Calculated properties

We ran rev-vdW-DF2 on S out-diffusion at the Si-terminated C54-TiSi2(111) surface (axes a < b < c, 1.5 S atoms/nm², from its most stable site 2.15 to 4.3 Å deep to that up to 2.15 Å deep) (remark: not checked against measurements; the clean surface is partly reconstructed; metastable, as a structure with a displaced host atom lies over 1 eV lower; the saddle leads to a state with a displaced host atom; not the effective barrier, as the route passes a lower minimum that would trap the atom) and found that its energy of the saddle point relative to the starting site (without zero-point energy) is 0.12 eV.
We ran LAK with a full core hole on r2SCAN geometries on an O atom (neighbours Ga at 1.84 Å (which has 4 O), Zn at 1.94 Å (4 O), Zn at 2.20 Å (5 O), Zn at 2.40 Å (5 O); 3.26 Å from the defect) at an O vacancy (charge +2; the missing O was bonded to 2 In and 2 Zn; nearest metals Zn at 2.4 Å, In at 2.6 Å, Zn at 2.6 Å, In at 2.7 Å and In at 3.3 Å) in amorphous mixed oxide of indium, gallium and zinc in the atomic proportions 5:1:3 (spectrum broadened by 1 eV, photon energies calibrated using the experimental ZnO peak) (remark: such values missed their lab check; a learned potential made the glass; includes a lasting rearrangement of the glass) and found that its onset of the O K-edge absorption (where the cross-section reaches 0.25 Mb) is 531.35 eV, its centroid of the O K-edge absorption (over 528 to 548 eV) is 538.25 eV, its peak energy of the O K-edge absorption (1st of 2 peaks) is 534.8 eV and its peak energy of the O K-edge absorption (2nd of 2 peaks) is 537.6 eV.